Calculated properties

HSE06 predicts that Nb14VPt in P4/mmm has an electronic density of states near the Fermi level (within about 0.4 eV) of 0.892 states/eV per atom.

r2SCAN predicts that FeCoSb4(110) surface in P2/m (11.2 Å film) has a calculated band gap of 0.00 eV.